Computed values

bare TiN(100), reaction SiMe2(C2H4CF3)(NMe2) → SiMe2(C2H4CF3)* + NMe2* (SiMe2(C2H4CF3)(NMe2) = (dimethylamino)dimethyl(3,3,3-trifluoropropyl)silane), 1.16 nm² cell | r2SCAN+rVV10 | Bader partial charge on the reacting Ti atom in the transition-state structure: 1.91 e | Bader partial charge on the reacting Si atom in the transition-state structure: 2.90 e